Simulation summary

Calculations on the (11-20) surface of K3Cl2I in P-3m1 (11.4 Å film) with MACE-MPA-0+D3(BJ) (machine-learned potential) yield a surface energy per unit area of 0.37 J m-2. Calculations on a bromine dopant on an oxygen site (site 1 of 3) in orthorhombic Ag$_{2}$BiO$_{3}$ in #34 (1 out of 12) with DFT-HSE06 (remark: doubtful: it includes the strain energy of another functional's geometry) yield a substitutional energy of 0.14 eV.